Simulation summary

strained cells' levels (r²SCAN, without spin-orbit coupling) run on BeO₂Zn in I-42d finished: holes' deformation potential = 0.4 eV
strained cells' levels (r²SCAN, without spin-orbit coupling) run on Ga₂S₂Te in I4₁md finished: holes' deformation potential = 0.7 eV